Formula & Space group & Theory & Remark & Excess enthalpy over a mechanical mixture of R$\bar{3}$m SrIn$_{2}$P$_{2}$ and R$\bar{3}$m BaIn$_{2}$P$_{2}$ [meV per atom] \\
\hline
BaSrIn$_{4}$P$_{4}$ & P2/m & LDA (VWN) & doubtful: it includes the strain energy of another functional's geometry & 3.950 \\